Computed values

## low-cristobalite SiO2 (101) facet terminated by single silanols at 4.9/nm², Cl atom (bonded to Mo; accepting an H bond from O; one of 4 alike) of intact adsorbed MoCl5, coverage 0.61 per nm²
r2SCAN ΔSCF on r2SCAN+rVV10 geometries results
remark: not checked against measurements
core-level Cl 2p3/2 binding-energy shift (relative to Cl bonded to H in gaseous HCl): -2.88 eV
initial-state part of the Cl 2p3/2 shift (relative to Cl bonded to H in gaseous HCl): -0.11 eV
final-state (screening) part of the Cl 2p3/2 shift (relative to Cl bonded to H in gaseous HCl): -2.77 eV

## NH-terminated TiN(111) (1 ML of NH on the sites of the next N layer), Cl atom (bonded to Hf; accepting 2 H bonds from N; one of 4 alike) of intact adsorbed HfCl4, coverage 1.08 per nm²
PBEsol ΔSCF on r2SCAN+rVV10 geometries results
remark: not checked against measurements; an idealized termination
core-level Cl 2p3/2 binding-energy shift (relative to Cl bonded to Hf in gaseous HfCl4, after adding the adsorbate-free surface's work function): -5.52 eV

## hydroxylated monoclinic ZrO2(-111), with 4.5 bridging OH per nm², Cl atom (bonded to Ta, and to Zr of the surface) of intact adsorbed TaCl5, coverage 0.75 per nm²
HSE06 ΔSCF on r2SCAN+rVV10 geometries results
remark: not checked against measurements; a bond of the surface opens
core-level Cl 2p3/2 binding-energy shift (relative to Cl bonded to Ta in gaseous TaCl5, a mean over 5 such atoms): -2.55 eV

## wurtzite (B4) ZnO with a bare (10-10) surface, Cl atom (in ClMoO2; bonded to Mo, and to Zn of the surface) of reacted MoO2Cl2 (split into ClMoO2 (on O and Zn) and Cl (on Zn)), coverage 0.75 per nm²
PBEsol ΔSCF on r2SCAN+rVV10 geometries results
remark: not checked against measurements; other products may be lower
core-level Cl 2p3/2 binding-energy shift (relative to Cl bonded to Mo in gaseous MoO2Cl2): -2.70 eV